First-principles data

Compound & Symmetry & Case & Method & Remark & Result & experiment \\
\hline
Al4 Gd3 O12 Sm1 & Pm & - & r2SCAN & - & rigidity modulus 123 GPa; Young modulus 307 GPa & - \\
(001) B1 Pd3 surface & C2/m & - & r2SCAN & - & workfunction 4.73 eV & - \\
V1 W7 & R-3m & - & r2SCAN & - & rigidity modulus 146 GPa; Young modulus 378 GPa & - \\
defect chalcopyrite CdIn2Te4 & - & - & a thermal average over PBEsol's bands (fitted to HSE06's, with spin-orbit coupling) & - & hole transport effective mass m*_σ from HSE06 bands 0.570 mₑ & - \\
Co2 Ge2 Nd1 & I4/mmm & - & r2SCAN+rVV10 & - & cell volume per atom 16.5 A^3/atom & - \\
(112) Ga4 Ho3 surface & Immm & - & r2SCAN+rVV10 & - & workfunction 3.97 eV & - \\
Ag2 Ba4 O7 & P2_1/c & temperature: 600, carriers: holes, doping: 19 & r2SCAN+U & - & ratio of the maximum p-type power factor along the best axis to the worst-axis power factor at the same carrier concentration (AMSET, 600 K) 5.0; ZT_max (p-type, T = 600 K, κ_ph assumed) 0.13; deformation potential constant for holes 0.8 eV; clamped-ion permittivity ε_∞ used for AMSET transport calculations 6.2; relative permittivity ε_r (static, AMSET input) 16.6 & - \\
O12 Sn1 V4 & P-1 & - & HSE06 & - & calculated minimum direct band gap 4.03 eV & - \\
Ti2CN & P4/mmm & - & r2SCAN & - & bulk modulus B_0 282 GPa & - \\
Ca3 O6 W1 & P2_1/c & - & r2SCAN+rVV10 & - & E_f -3.11 eV per atom & formation enthalpy -3.0372 eV/atom (298 K) \\
Ag1 Al1 Hg2 Te4 & I-42m & - & strained cells' levels (r2SCAN, without spin-orbit coupling) & - & deformation potential Ξ of the conduction band 5.7 eV & - \\
O9 P2 Th2 & Cmce & - & AMSET (on r2SCAN's bands) & - & photodiode electron mobility μ_n 0.8 cm² V⁻¹ s⁻¹; photodiode hole mobility μ_h 2.1 cm² V⁻¹ s⁻¹ & - \\
Sr2Zn3As2O2 & I4/mmm & - & r2SCAN & - & cell volume per atom 17.6 A^3/atom & - \\
Ca2 Sb2 Te5 & P-3m1 & - & r2SCAN+rVV10 & - & theoretical density 5.43 g/cm^3; decomposition energy (negative if stable) 34 meV/atom; cohesive energy of the solid 3.40 eV per atom & - \\
P2S3 & P21/c & - & HSE06+D3 & - & E_f -0.17 eV per atom & P2S3 (phase not stated): formation enthalpy -19.2 kcal/mol (relative to white phosphorus) \\
Ni1 Pt2 Sc4 & R-3m & - & the bands' velocities (r2SCAN, with PBEsol's spin-orbit correction) & - & Drude plasma frequency from r2SCAN, SOC-corrected where applicable 3.12 eV & - \\
As2Te2Se & R-3m & (0001) surface & r2SCAN+rVV10 & - & E_vac − E_VBM 4.98 eV & - \\
Mg1 Pd6 Tl1 & Fm-3m & - & r2SCAN & - & bulk modulus B_0 147 GPa & - \\
Ge5 Rh3 Sc2 & C2/c & - & PBEsol & - & bulk modulus B_0 141 GPa & - \\
Y3Rh2Au3 & P4/mmm & - & r2SCAN & - & cell volume per atom 20.2 A^3/atom & - \\
Ca2 Mn3 O8 & C2/m & temperature: 300, mass of: Ca, mass: 160.0 & Boltzmann equation in r2SCAN+U, with Ca's mass set to 160 & without scattering by spins & κ_ph along b (300 K, Peierls–Boltzmann equation, r²SCAN+U, mass substitution on one element) 11.33 W/m-K; lattice thermal conductivity along the c axis at 300 K (BTE, r2SCAN+U, one element's mass altered) 13.68 W/m-K & - \\
Ba1 In2 Sb4 & Pnma & - & HSE06 with spin-orbit coupling where it matters, over all directions & - & CBM effective mass 0.23 mₑ & - \\
chalcopyrite AgAlTe2 & - & temperature: 300 & Boltzmann equation in PET-MAD, on a structure that the potential relaxed and DFT didn't & - & ratio of coherences' conductivity κ_C to total lattice thermal conductivity at 300 K (Boltzmann equation, machine-learned force field) 3.26 %; fraction of the scattering of heat-carrying phonons arising from four-phonon (4ph) processes at 300 K in a Boltzmann transport calculation with a machine learning interatomic potential (MLIP) 21.3 %; thermal-conductivity-weighted median phonon mean free path at 300 K from the BTE with a machine-learning interatomic potential 89.5 nm; aa component of the lattice thermal conductivity tensor at 300 K (phonon Boltzmann equation, ML interatomic potential) 2.47 W/m-K; b-axis lattice thermal conductivity at 300 K (machine-learned interatomic potential, phonon BTE) 2.47 W/m-K; c-axis lattice thermal conductivity at 300 K from the Boltzmann transport equation with a machine-learned potential 2.26 W/m-K & - \\
cristobalite-type BPO4 & I-4 & - & DD-r2SCANH & - & calculated bandgap energy 12.13 eV & - \\